Computed values

DD-PBE0 on HSE06 geometries run on wurtzite GaN (P63mc), In on Ga's site next to Mn on Ga's site, charge -1, spin 5/2, about Cs symmetry, nucleus: Mn with 4 N at 2.06 to 2.07 Å, part of the defect and with the most spin (remark: not checked against measurements) finished: quadrupole coupling eQVzz/h of ⁵⁵Mn = -7.58 MHz